{"compound": "bromine adatom on the HfSi (210) facet terminated by Si (axis convention b < c < a)", "method": "RPBE//rev-vdW-DF2", "remark": "the same calculation in rev-vdW-DF2 missed its lab check on binding energies", "harmonic ΔG_ads at 200 °C, 10 Pa [eV]": -2.12, "harmonic ΔG_ads at 300 °C, 10 Pa [eV]": -1.92, "harmonic ΔG_ads at 400 °C, 10 Pa [eV]": -1.72}
{"compound": "atomic Br adsorbed on Si-terminated hexagonal MoSi2(10-11)", "method": "rev-vdW-DF2", "remark": "this method missed its lab check on binding energies; the surface itself rearranges", "harmonic ΔG_ads at 200 °C, 10 Pa [eV]": -2.12, "harmonic ΔG_ads at 300 °C, 10 Pa [eV]": -1.91, "harmonic ΔG_ads at 400 °C, 10 Pa [eV]": -1.70}
{"compound": "HCHO adsorbed on the Co/Si-terminated CoSi2(110) surface", "method": "RPBE//rev-vdW-DF2", "remark": "the same calculation in rev-vdW-DF2 missed its lab check on binding energies", "harmonic ΔG_ads at 200 °C, 10 Pa [eV]": -0.01, "harmonic ΔG_ads at 300 °C, 10 Pa [eV]": 0.24, "harmonic ΔG_ads at 400 °C, 10 Pa [eV]": 0.50}
{"compound": "C6H6(ads) on Ru(10-11)", "method": "RPBE//rev-vdW-DF2", "remark": "the same calculation in rev-vdW-DF2 missed its lab check on binding energies", "harmonic ΔG_ads at 200 °C, 10 Pa [eV]": 0.39, "harmonic ΔG_ads at 300 °C, 10 Pa [eV]": 0.66, "harmonic ΔG_ads at 400 °C, 10 Pa [eV]": 0.93}
{"compound": "CH3CH(CH3)NCCHNC(CH3)CH3 adsorbed on the Co/Si-terminated CoSi(100) surface", "method": "optB88-vdW//rev-vdW-DF2", "remark": "the same calculation in rev-vdW-DF2 missed its lab check on binding energies", "harmonic ΔG_ads at 200 °C, 10 Pa [eV]": -1.82, "harmonic ΔG_ads at 300 °C, 10 Pa [eV]": -1.46, "harmonic ΔG_ads at 400 °C, 10 Pa [eV]": -1.11}
{"compound": "BBr3(ads) on Mo(111)", "method": "rev-vdW-DF2", "remark": "this method missed its lab check on binding energies; some starts fell apart, so it may be short-lived", "harmonic ΔG_ads at 200 °C, 10 Pa [eV]": -1.80, "harmonic ΔG_ads at 300 °C, 10 Pa [eV]": -1.55, "harmonic ΔG_ads at 400 °C, 10 Pa [eV]": -1.30}
{"compound": "BF3(ads) on Rh(111)", "method": "optB88-vdW//rev-vdW-DF2", "remark": "the same calculation in rev-vdW-DF2 missed its lab check on binding energies", "harmonic ΔG_ads at 200 °C, 10 Pa [eV]": 0.75, "harmonic ΔG_ads at 300 °C, 10 Pa [eV]": 0.95, "harmonic ΔG_ads at 400 °C, 10 Pa [eV]": 1.15}
{"compound": "surface-bound C6H6 on aluminum-terminated Al3Ti(110)", "method": "r2SCAN+rVV10//rev-vdW-DF2", "remark": "the same calculation in rev-vdW-DF2 missed its lab check on binding energies", "harmonic ΔG_ads at 200 °C, 10 Pa [eV]": 0.59, "harmonic ΔG_ads at 300 °C, 10 Pa [eV]": 0.80, "harmonic ΔG_ads at 400 °C, 10 Pa [eV]": 1.02}
{"compound": "TiCl4 adsorbed on the (131) surface of C54-phase TiSi2 with mixed Si/Ti termination (lattice parameters a < b < c)", "method": "rev-vdW-DF2", "remark": "this method missed its lab check on binding energies", "harmonic ΔG_ads at 200 °C, 10 Pa [eV]": -1.94, "harmonic ΔG_ads at 300 °C, 10 Pa [eV]": -1.68, "harmonic ΔG_ads at 400 °C, 10 Pa [eV]": -1.41}
{"compound": "MoF5 adsorbed on Si-terminated Mo5Si3(110)", "method": "optB88-vdW//rev-vdW-DF2", "remark": "the same calculation in rev-vdW-DF2 missed its lab check on binding energies; some starts fell apart, so it may be short-lived", "harmonic ΔG_ads at 200 °C, 10 Pa [eV]": -1.19, "harmonic ΔG_ads at 300 °C, 10 Pa [eV]": -0.88, "harmonic ΔG_ads at 400 °C, 10 Pa [eV]": -0.58}
{"compound": "O2 on Ni-terminated δ-Ni2Si(100), indexed with b < a < c", "method": "rev-vdW-DF2", "remark": "this method missed its lab check on binding energies; some starts fell apart, so it may be short-lived", "harmonic ΔG_ads at 200 °C, 10 Pa [eV]": -0.61, "harmonic ΔG_ads at 300 °C, 10 Pa [eV]": -0.37, "harmonic ΔG_ads at 400 °C, 10 Pa [eV]": -0.13}
{"compound": "CH3(ads) on Cu(111)", "method": "r2SCAN+rVV10//rev-vdW-DF2", "remark": "the same calculation in rev-vdW-DF2 missed its lab check on binding energies", "harmonic ΔG_ads at 200 °C, 10 Pa [eV]": -0.49, "harmonic ΔG_ads at 300 °C, 10 Pa [eV]": -0.26, "harmonic ΔG_ads at 400 °C, 10 Pa [eV]": -0.02}
{"compound": "SiCl3CH3(ads) on TiSi(210) (Si-term., b < c < a)", "method": "r2SCAN+rVV10//rev-vdW-DF2", "remark": "the same calculation in rev-vdW-DF2 missed its lab check on binding energies", "harmonic ΔG_ads at 200 °C, 10 Pa [eV]": 0.58, "harmonic ΔG_ads at 300 °C, 10 Pa [eV]": 0.83, "harmonic ΔG_ads at 400 °C, 10 Pa [eV]": 1.06}
{"compound": "CH3NH2 adsorbed on the Al/Rh-terminated RhAl(110) surface", "method": "RPBE//rev-vdW-DF2", "remark": "the same calculation in rev-vdW-DF2 missed its lab check on binding energies", "harmonic ΔG_ads at 200 °C, 10 Pa [eV]": 0.76, "harmonic ΔG_ads at 300 °C, 10 Pa [eV]": 1.00, "harmonic ΔG_ads at 400 °C, 10 Pa [eV]": 1.24}
{"compound": "SiClI3 adsorbed on Si-terminated IrSi(011) (axes b < a < c)", "method": "optB88-vdW//rev-vdW-DF2", "remark": "the same calculation in rev-vdW-DF2 missed its lab check on binding energies; some starts fell apart, so it may be short-lived", "harmonic ΔG_ads at 200 °C, 10 Pa [eV]": 0.36, "harmonic ΔG_ads at 300 °C, 10 Pa [eV]": 0.62, "harmonic ΔG_ads at 400 °C, 10 Pa [eV]": 0.88}
{"compound": "CH3N(CH3)CH2C(CH3)O(ads) on Ni(111)", "method": "optB88-vdW//rev-vdW-DF2", "remark": "the same calculation in rev-vdW-DF2 missed its lab check on binding energies", "harmonic ΔG_ads at 200 °C, 10 Pa [eV]": -0.10, "harmonic ΔG_ads at 300 °C, 10 Pa [eV]": 0.23, "harmonic ΔG_ads at 400 °C, 10 Pa [eV]": 0.55}
{"compound": "SiH2I2 on Si-terminated RhSi(011) in the MnP structure, indexed with b < a < c", "method": "rev-vdW-DF2", "remark": "this method missed its lab check on binding energies; some starts fell apart, so it may be short-lived", "harmonic ΔG_ads at 200 °C, 10 Pa [eV]": 0.50, "harmonic ΔG_ads at 300 °C, 10 Pa [eV]": 0.76, "harmonic ΔG_ads at 400 °C, 10 Pa [eV]": 1.02}
{"compound": "Si3H8 adsorbed on the Si/Ti-terminated Ti5Si3(0001) surface", "method": "optB88-vdW//rev-vdW-DF2", "remark": "the same calculation in rev-vdW-DF2 missed its lab check on binding energies; the program warned about an electronic state", "harmonic ΔG_ads at 200 °C, 10 Pa [eV]": -1.17, "harmonic ΔG_ads at 300 °C, 10 Pa [eV]": -0.89, "harmonic ΔG_ads at 400 °C, 10 Pa [eV]": -0.61}
{"compound": "surface-bound NO on silicon-terminated Mo3Si(110)", "method": "rev-vdW-DF2", "remark": "this method missed its lab check on binding energies", "harmonic ΔG_ads at 200 °C, 10 Pa [eV]": -1.15, "harmonic ΔG_ads at 300 °C, 10 Pa [eV]": -0.92, "harmonic ΔG_ads at 400 °C, 10 Pa [eV]": -0.68}
{"compound": "N2 adsorbed on the N/Ti-terminated TiN(100) surface", "method": "r2SCAN+rVV10//rev-vdW-DF2", "remark": "the same calculation in rev-vdW-DF2 missed its lab check on binding energies", "harmonic ΔG_ads at 200 °C, 10 Pa [eV]": 0.52, "harmonic ΔG_ads at 300 °C, 10 Pa [eV]": 0.73, "harmonic ΔG_ads at 400 °C, 10 Pa [eV]": 0.94}
{"compound": "SiHCl3 on the Ru/Si-terminated CsCl-type RuSi(110) surface", "method": "rev-vdW-DF2", "remark": "this method missed its lab check on binding energies; some starts fell apart, so it may be short-lived", "harmonic ΔG_ads at 200 °C, 10 Pa [eV]": 0.81, "harmonic ΔG_ads at 300 °C, 10 Pa [eV]": 1.04, "harmonic ΔG_ads at 400 °C, 10 Pa [eV]": 1.27}
{"compound": "surface-bound O2 on silicon-terminated NbSi2(10-12)", "method": "r2SCAN+rVV10//rev-vdW-DF2", "remark": "the same calculation in rev-vdW-DF2 missed its lab check on binding energies; some starts fell apart, so it may be short-lived", "harmonic ΔG_ads at 200 °C, 10 Pa [eV]": -1.44, "harmonic ΔG_ads at 300 °C, 10 Pa [eV]": -1.19, "harmonic ΔG_ads at 400 °C, 10 Pa [eV]": -0.95}
{"compound": "surface-bound SiBr2Cl2 on silicon-terminated TaSi2(10-12)", "method": "r2SCAN+rVV10//rev-vdW-DF2", "remark": "the same calculation in rev-vdW-DF2 missed its lab check on binding energies", "harmonic ΔG_ads at 200 °C, 10 Pa [eV]": 0.82, "harmonic ΔG_ads at 300 °C, 10 Pa [eV]": 1.07, "harmonic ΔG_ads at 400 °C, 10 Pa [eV]": 1.33}
{"compound": "C2H2/ScSi(010) (Sc/Si-terminated, axis convention c < a < b)", "method": "rev-vdW-DF2", "remark": "this method missed its lab check on binding energies; the program warned about an electronic state", "harmonic ΔG_ads at 200 °C, 10 Pa [eV]": -0.85, "harmonic ΔG_ads at 300 °C, 10 Pa [eV]": -0.59, "harmonic ΔG_ads at 400 °C, 10 Pa [eV]": -0.33}